We ran r²SCAN+rVV10 on the etch step (*GeCl)(*Si)2SiCl + H(g) → Si-H-Si, with the radical bridging the two atoms whose bond has parted (H• breaking the Si-Si back bond) on (100)-(2×1) Si0.5Ge0.5 with one Cl on each dimer atom (at a site where one Si atom starts bonded to Cl at 2.05, Si at 2.35, Si at 2.36, Ge at 2.47 Å, 1.22 nm² cell) (remark: its electronic state is in doubt; one random arrangement of the alloy) and found that its bond length of the newly formed Si–H bond in the product state is 1.68 angstrom.